Computed values

the study of a defect (r²SCAN, against HSE06's band edges, with one trapped carrier's self-interaction removed) run on hexagonal LiPb3SiSe4I3 in #173, As at the Se position (As_Se) finished: defect's formation energy in mid-gap, under the growth that favours it = 0.74 eV, peak energy of the acceptor's emission = 1.71 eV
DFT (r2SCAN) run on monoclinic SrTiSiO5 in #15 finished: formation energy = -3.31 eV per atom